Simulation summary

crystal & case & method & remark & (+2/0) charge transition level above the VBM of amorphous InGaZnO4 [eV] \\
\hline
O vacancy with added NH near the a-SiO2/a-InGaZnO4 interface & a-InGaZnO4 side of interface 1, d = 3.3 Å & HSE & one site in one model; the glass itself may hold the carrier; the passivant doesn't stay bonded at the defect; includes a wider rearrangement of the stack; an unsure charge correction; this method missed its lab check & 1.81 \\